Simulation summary

r2SCAN gives W₁₃Re₁₂Ga₄ (I-43m, cubic) (nonmagnetic calculation) a formation enthalpy of 0.14 eV atom⁻¹. vdW-DF-cx gives Cs2Sr2Te3 (R-3m) a volume of 42.9 Å³ per atom. r2SCAN gives the (105) surface of ThPtSi (I4₁md, tetragonal) a specific surface energy of 1.58 J m⁻². r2SCAN predicts that the (0001) surface of CoNi₃P₈ (R-3, rhombohedral) (nonmagnetic calculation) has a specific surface energy of 1.38 J m⁻².